Simulation summary

formula  space group  case  functional  remark  result
wurtzite AlN  P63mc  Ta on Al's site, charge +1, spin 1/2, about Cs symmetry, nucleus: N with 3 Al at 1.91 Å and 1 Ta at 2.08 Å, 2.08 Å from the atom with the most spin  HSE06  -  isotropic ¹⁴N hfcc -3.27 MHz; dipolar hyperfine coupling T of ¹⁴N (A∥ = A_iso + 2T) 2.30 MHz; ¹⁴N NQCC -0.50 MHz; quadrupolar asymmetry parameter η_Q 0.47; spin density integrated over the atom's Voronoi cell 0.059 electrons; atomic s spin population ρ_s (PAW sphere) -0.001 electrons
h-BN  P63/mmc  B on N's site next to Mg on B's site, at the measured lattice, charge 0, spin 1/2, about C1 symmetry, nucleus: N with 3 B at 1.42 to 1.47 Å, 2.72 Å from the atom with the most spin  r²SCAN on HSE06 geometries  in a test radical the isotropic part was over 25% off the all-electron value  isotropic ¹⁴N hfcc 2.01 MHz; dipolar hyperfine coupling T of ¹⁴N (A∥ = A_iso + 2T) 1.82 MHz